Calculated properties

crystal  space group  case  experiment  theory  remark  calculated Eg [eV]
ScInO3  R-3c  -  -  r²SCAN  -  2.56
lithium aluminum tin oxide LiAlSn2O6  No. 146  +1.2% biaxial strain parallel to (0001)  -  r²SCAN  -  3.00
galena (lead monosulfide)  -  -  band gap = 0.41 eV (direct)  GW (G0W0@PBE)  -  0.87
In1 S1 Sc1 Te2  -  freestanding sheet, under an in-plane biaxial strain of -1%  -  HSE06  -  0.73
ScInN2  R-3m  -  -  HSE03  -  2.83
corrosive sublimate (HgCl2)  -  freestanding sheet  -  HSE06@PBE  -  3.82
CaFCl  P63/mmc  +0.75% uniaxial strain along [1-100]  -  HSE06@PBE  -  7.16
B2 Ca1 O6 Sn1  No. 148  -  -  HSE06@PBE  -  5.54
cubic hafnium(IV) oxide  No. 225  -  HfO2 (phase not stated): band gap = 5.9 eV  GW (G0W0@PBE)  -  5.08
Zr2P2ClBr  -  sheet, +2% biaxial strain in its plane  -  HSE06  doubtful: the step to a band edge, which was taken from another method's bands, may not hold here  1.01
Ta2O5  Cmmm  -0.8% biaxial strain in the (001) plane  Ta2O5 (phase not stated): band gap = 4.0 eV (n-type)  HSE06@PBE  -  4.00
hafnium zirconium tantalum oxide HfZrTa2O8  No. 6  -  -  PBE  -  0.00